Computed values

With HSE06, we obtain for cubic Rb2CdNiF6 (Fm-3m, No. 225) (remark: not the ground state) an incompressibility of 69 GPa.